Simulation summary

When Na3US4 (Cmmm) is calculated with r²SCAN, the electron effective mass is 19.00 electron masses. When MnPoI6 (P-31m) is calculated with r2SCAN+U+rVV10, the electron mass (in the ab plane) is 0.85 m_e and the electron mass (along c) is 0.41 m_e. When Ba2SrSi6O12N2 (P-3) is calculated with r²SCAN, the field gradient Vzz (Ba) is 4.61 ×10²¹ V/m², the field gradient's asymmetry (Ba) is 0.00, the quadrupole coupling size (Ba) is 26.3 MHz, the highest NQR line (Ba) is 13.1 MHz, the field gradient Vzz (Sr) is 10.6 ×10²¹ V/m² and the field gradient's asymmetry (Sr) is 0.00. When KV2(P2O7)2 (P-1) is calculated with r2SCAN+U, the calculated band gap is 0.00 eV. We ran r²SCAN on Zr5FeBi3 (P-62m) and found that its states at the Fermi level per eV per atom of its element (Zr 4d) is 0.73, its states at the Fermi level per eV per atom of its element (Fe 3d) is 0.28, its states at the Fermi level per eV per atom of its element (Bi 6s) is 0.011 and its states at the Fermi level per eV per atom of its element (Bi 6p) is 0.077. When CsRbPuBr6 (P-31c) is calculated with r2SCAN+rVV10, the effective density of valence states at 300 K is 2.8e+20 per cm³, the distance to the next valence band of its spin is 0.02 eV and the distance to the valence top of the other spin is 0.31 eV. We ran r²SCAN on UIr2 (Fd-3m) and found that its mean Bader basin volume (U) is 18.3 Å³ and its mean Bader basin volume (Ir) is 17.5 Å³. We ran r2SCAN+rVV10 shifted to the HSE06 gap on ThTeS (Pnma) and found that its refractive index at 589 nm (along a) is 3.81, its refractive index at 589 nm (along b) is 3.89 and its refractive index at 589 nm (along c) is 3.68. We ran r²SCAN on ErTiSi (P4/nmm) and found that its shear modulus is 61.9 GPa, its Young's modulus is 154 GPa, its Poisson ratio is 0.24, its density is 6.70 g/cm³, its hydrostatic bulk modulus is 98.5 GPa and its universal anisotropy index is 0.80. When Fe3Rh (P4/mmm) is calculated with r²SCAN, the interband ε2 (0.5 eV) is 47, the interband ε2 (0.75 eV) is 43, the interband ε2 (1 eV) is 35, the interband ε2 (1.25 eV) is 29, the interband ε2 (1.5 eV) is 25 and the interband ε2 (2 eV) is 24. When Sr2Ir4InGe3 (P-4m2) is calculated with r²SCAN, the reflectance (450 nm) is 52 %, the reflectance (550 nm) is 53 %, the reflectance (633 nm) is 57 % and the reflectance (650 nm) is 57 %. When C4H6MnO5 (Pna21) is calculated with r2SCAN+U+rVV10, the largest spin moment within a sphere is 4.21 μB, the mean spin splitting in the top 1 eV of filled states is 0.004 eV, the mean spin splitting in the bottom 1 eV of empty states is 0.009 eV and the best other order less best altermagnet is 0.8 meV per magnetic atom. When Sr2Pd4Sb3As (P-4m2) is calculated with r²SCAN, the quadrupole coupling size (As) is 93.2 MHz and the highest NQR line (As) is 46.6 MHz. We ran r²SCAN on the 99Ru Mössbauer spectrum of RuAgP (P4/nmm) and found that its isomer shift against Ru metal (Ru) is -0.45 mm/s, its quadrupole coupling (Ru) is 0.22 mm/s, its field gradient Vzz (Ru) is 2.81 ×10²¹ V/m² and its field gradient's asymmetry (Ru) is 0.00. When C2H3Cd2N3O5S (C2/c) is calculated with r2SCAN+rVV10, the energy above hull is 175 meV/atom, the cohesive energy is 4.35 eV/atom and the density is 3.73 g/cm³. When Fe3Ni12Ga (P4/mmm) is calculated with r²SCAN, the formation energy is -0.17 eV per atom.